According to DFT (r2SCAN), the Va(Sn)× defect in hexagonal Cu3Sn (#194) (supercell of 24 atoms) has an electronic density of states near the Fermi level (within about 0.4 eV) of 0.278 states/eV per atom. According to DFT (r2SCAN), the Nb(Ta) defect (site 1 of 2) in orthorhombic Ta2WMoSi8 (#35) (doped with 16.7% niobium) has an electronic density of states near the Fermi level (within about 0.4 eV) of 0.226 states/eV per atom.